α-cristobalite SiO2(101) with single silanols (one OH per surface Si) at 4.9 per nm², reaction O-Cu(hfac)* + H2O → O-Cu(OH)* + Hhfac (co-reactant's ligand exchange; following O-H* + Cu(hfac)2 → O-Cu(hfac)* + Hhfac; the grafted Cu is bonded to one O of the surface), 1.63 nm² surface cell | rev-vdW-DF2//r2SCAN+rVV10 (remark: not checked against measurements) | E_ads before reaction (negative = bound) -0.81 eV | reaction energy after desorption of the gaseous product, relative to the separated reactants 0.82 eV | energy of the adsorbed products relative to the separated reactants, before desorption 0.44 eV | desorption energy of the gaseous product 0.39 eV
Mo(CO)6 adsorbed on chlorinated monoclinic HfO2(-111), with 2.3 terminal Cl and 6.9 bridging Cl per nm², coverage 0.76 per nm², intact | rev-vdW-DF2//r2SCAN+rVV10 (remark: not checked against measurements) | adsorption energy (negative if bound) -0.39 eV